First-principles data

r2SCAN+rVV10 run on HgGaSbTe in R3m finished: density = 6.88 g/cm³, energy above competing phases = 29 meV/atom, cohesive energy = 2.45 eV/atom, states at Fermi level = 0.00 per eV per atom
r²SCAN run on Hf2Zr2C3 in C2/c finished: density = 9.33 g/cm³, energy above competing phases = 1 meV/atom, cohesive energy = 7.67 eV/atom, states at Fermi level = 0.26 per eV per atom
r2SCAN+rVV10 run on Ta2Nb5 in I4/mmm finished: density = 10.98 g/cm³, energy above competing phases = 2 meV/atom, cohesive energy = 7.22 eV/atom, states at Fermi level = 1.28 per eV per atom
r²SCAN run on Sc3Te2S2 in C2/m finished: density = 4.52 g/cm³, energy above competing phases = 51 meV/atom, cohesive energy = 5.00 eV/atom, states at Fermi level = 0.30 per eV per atom
r²SCAN run on CaCe2B2N4 in Immm finished: density = 5.74 g/cm³, energy above competing phases = 15 meV/atom, cohesive energy = 6.09 eV/atom
r²SCAN run on wurtzstannite Cu2MnGeSe4 finished: density = 5.30 g/cm³, energy above competing phases = 12 meV/atom, cohesive energy = 3.58 eV/atom [lab value: density 5.26 g/cm³ (orthorhombic, calculated from lattice parameters)]
r²SCAN run on YRh6Sb4 in P-6m2 finished: density = 9.97 g/cm³, energy above competing phases = -9 meV/atom, cohesive energy = 4.90 eV/atom, states at Fermi level = 0.50 per eV per atom
r²SCAN run on Ni4Ir3 in I4/mmm finished: density = 15.59 g/cm³, energy above competing phases = 76 meV/atom, cohesive energy = 5.65 eV/atom, states at Fermi level = 1.11 per eV per atom